Calculated properties

PBEsol predicts that CrP4 [C2/c] has a density of states within about 0.4 eV of the Fermi level of 0.264 states/eV per atom.

HSE06 predicts that the neutral Ag vacancy (V_Ag) in Sc6CoAg2 [Amm2, #38] (27-atom cell) has a density of states within about 0.4 eV of the Fermi level of 0.998 states/eV per atom.